Computed values

According to SevenNet-l3i5 (machine-learned potential), BiRuFe2O6 (R3) (remark: without LO-TO splitting) has a maximum zone-center phonon frequency (no LO-TO splitting) of 546 1/cm.

According to MACE-MPA-0 (machine-learned potential), MnVPAs (P3m1) (remark: without LO-TO splitting) has a maximum zone-center phonon frequency (no LO-TO splitting) of 324 1/cm.

At the PET-MAD-S 1.6 (machine-learned potential) level, Ta6CN5 (P2/m) (remark: without LO-TO splitting) shows a maximum zone-center phonon frequency (no LO-TO splitting) of 804 1/cm.

According to PBEsol, anti-K2NiF4-type Ca4As2O (+2% uniaxial deformation along [001], cell otherwise fixed) (remark: without LO-TO splitting) has a maximum zone-center phonon frequency (no LO-TO splitting) of 426 1/cm.

According to PBE, tetragonal strontium hafnate (+2.25% uniaxial deformation along [100], cell otherwise fixed) (remark: without LO-TO splitting) has a maximum zone-center phonon frequency (no LO-TO splitting) of 787 1/cm.

At the LDA level, Ba2AgAuBi2 (P-6m2) (-1% axial strain in the [0001] direction) (remark: without LO-TO splitting) shows a maximum zone-center phonon frequency (no LO-TO splitting) of 138 1/cm.

At the MACE-MPA-0+D3(BJ) (machine-learned potential) level, Al2GeO5 (Pnma) (remark: without LO-TO splitting) shows a maximum zone-center phonon frequency (no LO-TO splitting) of 1027 1/cm.

At the PET-OMat-S (machine-learned potential) level, ordered Hg0.4Mg0.6S0.4Se0.6 (R3m) (remark: without LO-TO splitting) shows a maximum zone-center phonon frequency (no LO-TO splitting) of 344 1/cm.

At the MACE-MPA-0+D3(BJ) (machine-learned potential) level, LaGaB2O6 (R3) (remark: without LO-TO splitting) shows a maximum zone-center phonon frequency (no LO-TO splitting) of 1225 1/cm.

At the PET-MAD-S 1.6 (machine-learned potential) level, Li2Ca4AgCd (R-3m) (remark: without LO-TO splitting) shows a maximum zone-center phonon frequency (no LO-TO splitting) of 273 1/cm.

According to SevenNet-0 (machine-learned potential), Al4AsSb3 (R3m) (remark: without LO-TO splitting) has a maximum zone-center phonon frequency (no LO-TO splitting) of 309 1/cm.

At the PBEsol level, Cs3As5O9 (P31m) (remark: without LO-TO splitting) shows a maximum zone-center phonon frequency (no LO-TO splitting) of 826 1/cm.